r2SCAN+rVV10 predicts that Cs2PuBr5Cl in I4mm has a volume per atom of 36 Å3/atom. r2SCAN predicts that Al2Ag5 in C2/m has a CIELAB lightness L* of 86, a colour parameter a* of 0.00, a yellowness (b*) of 3 and a chroma (C*ab) of 3. r2SCAN gives Zn2Au4Zr3 in C2/m a calculated band gap of 0.0 eV. r2SCAN predicts that Cd2Au10Ca5 in Cmce has a n(Au 5d) per atom summed over filled states of 9.8, an EF-referenced center of mass of the occupied Au 5d partial DOS of -4.59 eV, a n(Cd 4d) per atom summed over filled states of 10 and an EF-referenced center of mass of the occupied Cd 4d partial DOS of -9.21 eV.